DFT results

a-SiO2 with 4.1 Si-CH3 groups/nm², etch step (*O)3Si(CH3) + HF(g) + H2O(g) → (*O)2SiF(CH3) + *OH + H2O(g) (HF breaking the Si-O back bond, with H2O as the proton's relay), Si center with bond distances of 1.61, 1.64 and 1.66 Å to O and 1.84 Å to C before reaction, 1.66 Å bond cleaved, 1.45 nm² simulation cell; HSE06-D3(BJ)//r2SCAN+rVV10 with a CCSD(T) cluster correction (remark: not checked against measurements; one patch of a glass that a learned potential made; one site of one small amorphous model); co-adsorption energy of both molecules before reaction (negative if bound) -0.98 eV
one-OH-one-H-per-dimer Si(100)-(2×1) with all OH on the same side of the row, etch step (*Si)2(*SiH)Si(OH) + HF(g) + HF(g) → (*Si)2(*SiH)SiF + HF(g) + H2O(g) (HF replacing OH, with a second HF as the proton's relay), 1.18 nm² slab cell; rev-vdW-DF2//r2SCAN+rVV10 (remark: not checked against measurements); co-adsorption energy of both molecules before reaction (negative if bound) -1.14 eV; reaction energy (from the separated reactants to the separated products) -0.33 eV; reaction energy (from the separated reactants to the adsorbed products, before desorption) -1.13 eV; desorption energy of both gaseous products 0.81 eV
Ge(110), with one H on each top Ge atom, etch step (*Ge)(*GeH)2GeH + H2O(g) + H2O(g) → (*GeH)2GeH(OH) + *GeH + H2O(g) (H2O breaking the Ge-Ge back bond, with a second H2O as the proton's relay), 1.36 nm² cell; HSE06-D3(BJ)//r2SCAN+rVV10 (remark: not checked against measurements); co-adsorption energy of both molecules before reaction (negative if bound) -0.50 eV; reaction energy (from the separated reactants to the separated products) 0.73 eV; reaction energy (from the separated reactants to the separated products, at the best site found) 0.67 eV; reaction energy (from the separated reactants to the adsorbed products, before desorption) 0.64 eV; desorption energy of the gaseous product 0.09 eV
a-Si3N4 (4.3 F nm⁻², 4.3 NH nm⁻²), etch step (*N)2SiF2 + HF(g) + HF(g) → (*N)SiF3 + *NH + HF(g) (HF breaking the Si-N back bond, with a second HF as the proton's relay; once the site has reacted with 1 HF), Si site with initial bond lengths Si-F 1.58, 1.58 Å and Si-N 1.72, 1.74 Å, breaking the 1.72 Å bond, 1.16 nm² cell; HSE06-D3(BJ)//r2SCAN+rVV10 (remark: not checked against measurements; one patch of a glass that a learned potential made; one site of one small amorphous model; the surface is metastable, as it has a lower form); co-adsorption energy of both molecules before reaction (negative if bound) -0.90 eV; reaction energy (from the separated reactants to the separated products, at the best site found) -1.38 eV